[rev-vdW-DF2] NHNH adsorbed on the Pt(111) surface: shortest N-Pt distance (adsorbate N, surface Pt) = 2.01 Å, d(N–H) in the adsorbate = 1.03 Å, d(N–N) in the adsorbate = 1.35 Å